Formula; Space group; Case; Method; Result
Cu3Pt2; Pm; -; r²SCAN+SOC; density of states within about 0.4 eV of the Fermi level 0.534 states/eV per atom
Ni3Pd3GeSi5; P4mm; -; r2SCAN; density of states within about 0.4 eV of the Fermi level 0.288 states/eV per atom
Ni3Pt; Cmmm; Al atom occupying a Pt lattice site (Al_{Pt}), 1/8 substitution; r2SCAN; "density of states within about 0.4 eV of the Fermi level 1.026 states/eV per atom; spin polarisation near the Fermi level -68.55 %; net spin moment of the cell 20.08 μB; largest spin moment on one atom 0.876 μB"
Pd2GdGe2; Fmmm; -; r2SCAN; "density of states within about 0.4 eV of the Fermi level 0.497 states/eV per atom; spin polarisation near the Fermi level -8.87 %; shear modulus (Hill average) 40.97 GPa; Young's modulus (Hill average) 110.5 GPa; largest spin moment on one atom 7.143 μB; Poisson's ratio (Hill average) 0.348"